{"formula": "ScIn2I5", "sg": "Cm", "xc": "r²SCAN+rVV10", "In quadrupolar coupling magnitude [MHz]": 79.8, "highest zero-field quadrupole resonance frequency of the In nuclei [MHz]": 12.4}
{"formula": "Y4NiIn", "sg": "F-43m", "xc": "DFT (r2SCAN)", "In quadrupolar coupling magnitude [MHz]": 206, "highest zero-field quadrupole resonance frequency of the In nuclei [MHz]": 34.3}
{"formula": "AlInS₂", "sg": "C2/m, monoclinic", "xc": "r²SCAN+rVV10", "Al quadrupolar coupling magnitude [MHz]": 2.92, "highest zero-field quadrupole resonance frequency of the Al nuclei [MHz]": 0.803}
{"formula": "MgMnSn₄", "sg": "I4/mcm, tetragonal", "xc": "DFT (r2SCAN)", "Mn quadrupolar coupling magnitude [MHz]": 12.3, "highest zero-field quadrupole resonance frequency of the Mn nuclei [MHz]": 3.70, "EFG tensor eigenvalue Vzz for Sn [×10²¹ V/m²]": -10.8, "EFG asymmetry (Sn)": 0.51}
{"formula": "Lu2O2Se", "sg": "P63/mmc", "xc": "DFT (r2SCAN)", "O quadrupolar coupling magnitude [MHz]": 1.19, "highest zero-field quadrupole resonance frequency of the O nuclei [MHz]": 0.357, "EFG tensor eigenvalue Vzz for Se [×10²¹ V/m²]": 6.72, "EFG asymmetry (Se)": 0.00}
{"formula": "CSi₂ThV₂", "sg": "P4/mmm, tetragonal", "xc": "DFT (r2SCAN)", "V quadrupolar coupling magnitude [MHz]": 9.36, "highest zero-field quadrupole resonance frequency of the V nuclei [MHz]": 1.83, "EFG tensor eigenvalue Vzz for Si [×10²¹ V/m²]": 2.20, "EFG asymmetry (Si)": 0.00, "EFG tensor eigenvalue Vzz for C [×10²¹ V/m²]": 1.95, "EFG asymmetry (C)": 0.00}
{"formula": "CoIr₂MnTa₂Zn₂", "sg": "P4̄m2, tetragonal", "xc": "DFT (r2SCAN)", "Mn quadrupolar coupling magnitude [MHz]": 5.97, "highest zero-field quadrupole resonance frequency of the Mn nuclei [MHz]": 1.79, "EFG tensor eigenvalue Vzz for Co [×10²¹ V/m²]": -0.84, "EFG asymmetry (Co)": 0.00, "Co quadrupolar coupling magnitude [MHz]": 8.53, "highest zero-field quadrupole resonance frequency of the Co nuclei [MHz]": 1.83}
{"formula": "GaOSY₃", "sg": "P2₁/m, monoclinic", "xc": "DFT (r2SCAN)", "O quadrupolar coupling magnitude [MHz]": 0.270, "highest zero-field quadrupole resonance frequency of the O nuclei [MHz]": 0.080, "EFG tensor eigenvalue Vzz for S [×10²¹ V/m²]": 0.98, "EFG asymmetry (S)": 0.55, "S quadrupolar coupling magnitude [MHz]": 1.65, "highest zero-field quadrupole resonance frequency of the S nuclei [MHz]": 0.863}
{"formula": "AsCrGeO", "sg": "Pmc2₁, orthorhombic", "xc": "DFT (r2SCAN)", "Ge quadrupolar coupling magnitude [MHz]": 30.8, "highest zero-field quadrupole resonance frequency of the Ge nuclei [MHz]": 4.88, "EFG tensor eigenvalue Vzz for As [×10²¹ V/m²]": 22.0, "EFG asymmetry (As)": 0.17, "As quadrupolar coupling magnitude [MHz]": 165, "highest zero-field quadrupole resonance frequency of the As nuclei [MHz]": 82.9}
{"formula": "CsLiSnCl4", "sg": "P21/m", "xc": "r²SCAN+rVV10", "Li quadrupolar coupling magnitude [MHz]": 0.134, "highest zero-field quadrupole resonance frequency of the Li nuclei [MHz]": 0.071, "EFG tensor eigenvalue Vzz for Sn [×10²¹ V/m²]": -13.8, "EFG asymmetry (Sn)": 0.02}
{"formula": "Cu₃NbSTe₃", "sg": "R3m, rhombohedral", "xc": "r²SCAN+rVV10", "S quadrupolar coupling magnitude [MHz]": 8.47, "highest zero-field quadrupole resonance frequency of the S nuclei [MHz]": 4.24}
{"formula": "rubidium aluminum sulfate", "sg": "C2/m, monoclinic", "xc": "DFT (r2SCAN)", "Al quadrupolar coupling magnitude [MHz]": 1.62, "highest zero-field quadrupole resonance frequency of the Al nuclei [MHz]": 0.479, "EFG tensor eigenvalue Vzz for S [×10²¹ V/m²]": -3.07, "EFG asymmetry (S)": 0.28, "S quadrupolar coupling magnitude [MHz]": 5.15, "highest zero-field quadrupole resonance frequency of the S nuclei [MHz]": 2.61}
{"formula": "GeRuSiY₂", "sg": "C2/m, monoclinic", "xc": "DFT (r2SCAN)", "Ge quadrupolar coupling magnitude [MHz]": 38.6, "highest zero-field quadrupole resonance frequency of the Ge nuclei [MHz]": 5.94, "EFG tensor eigenvalue Vzz for Si [×10²¹ V/m²]": 2.52, "EFG asymmetry (Si)": 0.19}
{"formula": "NbPt₂Ti", "sg": "Cmmm, orthorhombic", "xc": "DFT (r2SCAN)", "Nb quadrupolar coupling magnitude [MHz]": 16.5, "highest zero-field quadrupole resonance frequency of the Nb nuclei [MHz]": 2.63}
{"formula": "bismuth nickel manganese oxide", "sg": "C2/c, monoclinic", "xc": "r²SCAN+U", "Ni quadrupolar coupling magnitude [MHz]": 3.72, "highest zero-field quadrupole resonance frequency of the Ni nuclei [MHz]": 1.87, "EFG tensor eigenvalue Vzz for Mn [×10²¹ V/m²]": -1.89, "EFG asymmetry (Mn)": 0.63, "Mn quadrupolar coupling magnitude [MHz]": 15.1, "highest zero-field quadrupole resonance frequency of the Mn nuclei [MHz]": 4.25}
{"formula": "AlGeLaZn₂", "sg": "P4/nmm, tetragonal", "xc": "DFT (r2SCAN)", "Al quadrupolar coupling magnitude [MHz]": 7.62, "highest zero-field quadrupole resonance frequency of the Al nuclei [MHz]": 2.29, "EFG tensor eigenvalue Vzz for Ge [×10²¹ V/m²]": 3.80, "EFG asymmetry (Ge)": 0.00, "Ge quadrupolar coupling magnitude [MHz]": 18.0, "highest zero-field quadrupole resonance frequency of the Ge nuclei [MHz]": 3.00}
{"formula": "AlBO₄Sr", "sg": "Pccn, orthorhombic", "xc": "DFT (r2SCAN)", "Al quadrupolar coupling magnitude [MHz]": 4.00, "highest zero-field quadrupole resonance frequency of the Al nuclei [MHz]": 1.13, "EFG tensor eigenvalue Vzz for B [×10²¹ V/m²]": 2.60, "EFG asymmetry (B)": 0.26, "B quadrupolar coupling magnitude [MHz]": 2.55, "highest zero-field quadrupole resonance frequency of the B nuclei [MHz]": 1.29}
{"formula": "SrPd3Ge", "sg": "Imma", "xc": "DFT (r2SCAN)", "Ge quadrupolar coupling magnitude [MHz]": 57.1, "highest zero-field quadrupole resonance frequency of the Ge nuclei [MHz]": 9.52}
{"formula": "strontium nitride fluoride", "sg": "Fd3̄m, cubic", "xc": "DFT (r2SCAN)", "N quadrupolar coupling magnitude [MHz]": 0.420, "highest zero-field quadrupole resonance frequency of the N nuclei [MHz]": 0.315, "EFG tensor eigenvalue Vzz for F [×10²¹ V/m²]": 1.24, "EFG asymmetry (F)": 0.00}
{"formula": "SrRuO4Cl", "sg": "P-1", "xc": "DFT (r2SCAN)", "Ru quadrupolar coupling magnitude [MHz]": 134, "highest zero-field quadrupole resonance frequency of the Ru nuclei [MHz]": 39.2, "EFG tensor eigenvalue Vzz for Cl [×10²¹ V/m²]": -2.34, "EFG asymmetry (Cl)": 0.79, "Cl quadrupolar coupling magnitude [MHz]": 4.63, "highest zero-field quadrupole resonance frequency of the Cl nuclei [MHz]": 2.54}
{"formula": "Ge₂Mn₂Yb", "sg": "I4/mmm, tetragonal", "xc": "DFT (r2SCAN)", "Ge quadrupolar coupling magnitude [MHz]": 43.7, "highest zero-field quadrupole resonance frequency of the Ge nuclei [MHz]": 7.29}
{"formula": "Cs3Bi2I3Cl6", "sg": "P-3m1", "xc": "r²SCAN+rVV10", "I quadrupolar coupling magnitude [MHz]": 603, "highest zero-field quadrupole resonance frequency of the I nuclei [MHz]": 180, "EFG tensor eigenvalue Vzz for Cl [×10²¹ V/m²]": 12.3, "EFG asymmetry (Cl)": 0.01, "Cl quadrupolar coupling magnitude [MHz]": 24.4, "highest zero-field quadrupole resonance frequency of the Cl nuclei [MHz]": 12.2}
{"formula": "Al₂La₃NiO₉", "sg": "P3̄m1, trigonal", "xc": "r²SCAN+U", "Al quadrupolar coupling magnitude [MHz]": 0.547, "highest zero-field quadrupole resonance frequency of the Al nuclei [MHz]": 0.164}
{"formula": "BaInSn₂", "sg": "Pnma, orthorhombic", "xc": "DFT (r2SCAN)", "In quadrupolar coupling magnitude [MHz]": 79.3, "highest zero-field quadrupole resonance frequency of the In nuclei [MHz]": 12.3}